Simulation summary

crystal  system  functional  remark  result
amorphous SiO<sub>2</sub> with 4.1 OH per 100 Å² of surface  reaction C2F3O2* + H* → CF3COOH at a full inhibitor layer of CF3COOH (bound by CF3COOH + OH* → C2O2F3* + H2O; 3.4 per nm²), supercell area of 1.45 nm²  ωB97M-V//r2SCAN+rVV10  r2SCAN+rVV10 missed its lab check on layers' densities and losses; a lower path may exist; one patch of a glass that a learned potential made; the products lie above the transition state; the slab has a lower form  reaction barrier 0.74 eV
otherwise Cl-terminated Si(001)-(2×1)  reaction CH3* + H* → CH4(g) (recombinative desorption) at the two atoms of one dimer (Si-CH3 and Ge-H), simulation cell of area 2.36 nm²  rev-vdW-DF2//r2SCAN+rVV10  r2SCAN+rVV10 missed its lab check on barriers; a higher saddle may lie on the way; other bonds change too; the surface rearranged as it relaxed  E<sub>a</sub> 2.22 eV; activation barrier for the reverse reaction, starting from the adsorbed products 1.03 eV
H-Si(111) surface with each top Si atom singly terminated  etch step (*Si)GeBr3 + HF(g) + H2O(g) → *SiH + GeBr3F(g) + H2O(g) (HF breaking the last Ge-Si back bond, with H2O as the proton's relay), in-plane cell area of 1.15 nm²  RPBE//r2SCAN+rVV10  r2SCAN+rVV10 missed its lab check on barriers  ΔE‡ relative to the adsorbed reactants 2.91 eV; barrier height relative to the separated reactants 2.60 eV; E<sub>a</sub>,rev (from adsorbed products) 2.76 eV
clean GaN (10-10) facet  reaction Ga(CH3)3(g) → Ga(CH3)2* + CH3* (dissociative adsorption; Ga(CH3)2 goes to the N atom and CH3 to the Ga atom) at two top atoms that surface each other across a trough (bare Ga and bare N), surface supercell of 1.32 nm²  RPBE//r2SCAN+rVV10  r2SCAN+rVV10 missed its lab check on barriers  forward reaction barrier from the adsorbed state 0.01 eV; transition state energy with respect to the isolated reactants -0.14 eV; energy barrier of the reverse step 0.52 eV
Cl-covered Si(001)-2×1, strained by +1.5% in its plane  reaction C (second layer) + Si (top layer) → C (top layer) + Si (second layer) (direct exchange between the top two layers; the two bonded atoms swap places directly, with no adatom or vacancy to help), 2.44 nm² cell  RPBE//r2SCAN+rVV10  not checked against measurements  activation energy E<sub>a</sub> 2.88 eV; reverse barrier from an intermediate 1.68 eV
a-Si<sub>3</sub>N<sub>4</sub> with an areal density of 4.3 per nm² for NH<sub>2</sub> and 4.3 per nm² for NH  reaction Zr(NMe2)4 → ZrC8H24N4* (in which the surface's N-Si bond parts; Zr(NMe2)4 = tetrakis(dimethylamido)zirconium), supercell area of 1.16 nm²  ωB97M-V//r2SCAN+rVV10  r2SCAN+rVV10 missed its lab check on barriers; its edge-sharing tetrahedra may be unusually reactive; one patch of a glass that a learned potential made; the slab has a lower form  transition-state energy relative to the adsorbed state 1.24 eV; TS energy relative to separated reactants -0.06 eV
amorphous Al<sub>2</sub>O<sub>3</sub> with 7.2 OH per 100 Å² of surface  reaction C3H9OSi* + H2 → C3H10OSi + H* at a full inhibitor layer of (diethylamino)trimethylsilane (bound by SiMe3(NEt2) + H* → SiC3H9* + C4H11N; 2.7 per nm²), supercell area of 1.11 nm²  ωB97M-V//r2SCAN+rVV10  r2SCAN+rVV10 missed its lab check on layers' densities and losses; one patch of a glass that a learned potential made; the slab has a lower form  transition-state energy relative to the adsorbed state 1.74 eV; TS energy relative to separated reactants 1.67 eV; energy of the adsorbed products relative to the separated reactants 0.92 eV; overall reaction energy, separated reactants to separated products 2.29 eV; by-product desorption energy 1.38 eV
clean (100) surface of TiN  reaction Ru(EtCp)(dmpd) → C14H19Ru* + H* (by C-H scission, on the surface's metal atoms; Ru(EtCp)(dmpd) = (2,4-dimethylpentadienyl)(ethylcyclopentadienyl)ruthenium), supercell area of 1.16 nm²  optB88-vdW//r2SCAN+rVV10  r2SCAN+rVV10 missed its lab check on barriers; its electronic state is in doubt  transition-state energy relative to the adsorbed state 1.71 eV; TS energy relative to separated reactants 0.51 eV
clean Ru(0001)  reaction W(CO)6 → W(CO)5* + CO* (dissociative adsorption), surface supercell of 1.01 nm²  RPBE//r2SCAN+rVV10  r2SCAN+rVV10 missed its lab check on barriers; a lower path may exist  ΔE‡ (from an intermediate) 0.26 eV; transition state energy with respect to the isolated reactants -0.76 eV; reverse barrier from an intermediate 0.52 eV